DFT results

compound, symmetry, system, method, remark, formation energy [eV]
PtRh2, Pnma, "neutral Rh on the Pt site (Rh_Pt), supercell of 24 atoms, under rhodium-rich conditions", r2SCAN, -, 0.0
HfS2TaTe2, P3m1, "neutral Ta self-interstitial (Ta_i), relative to the pure elements, supercell of 24 atoms", r2SCAN+D3(BJ), -, 0.4
GaS, C2/m, "neutral Ga-site vacancy (V_Ga) (site 1 of 3), supercell of 36 atoms, under sulfur-rich conditions", r2SCAN+D3(BJ), -, 1.9
Ge4Ir3La2Rh, P-4m2, "neutral Ge-site vacancy (V_Ge) (site 3 of 3), relative to the pure elements, supercell of 30 atoms", r2SCAN, -, 3.5
ordered CdS0.5Se0.5, Cm, "neutral Li in an interstitial position (Li_i), relative to the pure elements, supercell of 32 atoms", MACE-MPA-0 (machine-learned potential), -, -0.7
ordered ZnSe0.5Te0.5, P3m1, "neutral Te on the Zn site (Te_Zn) (next to 3 Se and 1 Te), relative to the pure elements, supercell of 36 atoms", PBEsol, -, 3.1
BMgPtRh2, P4/mmm, "neutral Rh-site vacancy (V_Rh), relative to the pure elements, supercell of 30 atoms", SOGGA11, doubtful: it includes the strain energy of another functional's geometry, 0.7
BiCs2F6, P-3m1, "neutral F-site vacancy (V_F), relative to the pure elements, supercell of 27 atoms", r2SCAN, "doubtful: the cells may differ in a second way, such as a distortion that only some of them made, so their differences needn't come from the stated change", 1.4
Cs2H6MnNa, P-3m1, "neutral Cs-site vacancy (V_Cs), relative to the pure elements, supercell of 30 atoms", PET-OMat-S (machine-learned potential), -, 0.8
C2S2Ti3Zr, P3m1, "neutral C-site vacancy (V_C) (next to 6 Ti), relative to the pure elements, supercell of 32 atoms", LDA, doubtful: it includes the strain energy of another functional's geometry, 2.9
InRu3Sc2, Cmmm, "neutral In on the Sc site (In_Sc), relative to the pure elements, supercell of 24 atoms", HSE06, doubtful: it includes the strain energy of another functional's geometry, 1.3
Al4AsGa2N5, Cm, "neutral N-site vacancy (V_N) (site 3 of 5), relative to the pure elements, supercell of 24 atoms", r2SCAN+rVV10+SOC, doubtful: it includes the strain energy of another functional's geometry, 2.8
O4Rb2Zn3, C2/c, "neutral Zn-site vacancy (V_Zn) (site 1 of 2), relative to the pure elements, supercell of 36 atoms", PBEsol, -, 4.1
TiNbRu6, P4/mmm, "neutral Ti-on-Ru antisite (next to 8 Ru and 4 Ti), 32-atom cell, from the pure elements", HSE06, doubtful: it includes the strain energy of another functional's geometry, -1.1
Au4Bi2Ge, P21/m, "neutral Bi-site vacancy (V_Bi) (next to 6 Au and 1 Ge), relative to the pure elements, supercell of 28 atoms", PBEsol, -, 1.0
VW5N6, P-6m2, "neutral W vacancy (site 3 of 3), 48-atom cell, from the pure elements", r2SCAN, -, -1.3
Ba3O9Sb2Y, P-3m1, "neutral Y on the Ba site (Y_Ba) (site 1 of 2), relative to the pure elements, supercell of 30 atoms", HSE06, doubtful: it includes the strain energy of another functional's geometry, 2.0
CoNi2, Immm, "neutral Co-site vacancy (V_Co), supercell of 27 atoms, under nickel-rich conditions", PBEsol, -, 2.0
Co3Ga3Ge, R-3m, "neutral Ge on the Co site (Ge_Co), relative to the pure elements, supercell of 28 atoms", r2SCAN, -, 2.9
Hf2MnIr, Fm-3m, "neutral Hf vacancy, 32-atom cell, from the pure elements", r2SCAN, -, 4.5
Pb5S5TeZn, P1, "neutral S-site vacancy (V_S) (site 1 of 5), relative to the pure elements, supercell of 24 atoms", r2SCAN, -, 2.3
In2N4ScY, P2/m, "neutral N-site vacancy (V_N) (next to 3 In, 2 Sc and 1 Y), relative to the pure elements, supercell of 32 atoms", MACE-MPA-0 (machine-learned potential), -, 1.9
LaTi2Ir2, I4/mmm, "neutral Ir vacancy, 25-atom cell, from the pure elements", PBEsol, -, 3.8
MoNbS10Ta3, R3m, "neutral S-site vacancy (V_S) (site 6 of 10), relative to the pure elements, supercell of 45 atoms", PET-OMat-S (machine-learned potential), doubtful: it includes the strain energy of another functional's geometry, 3.0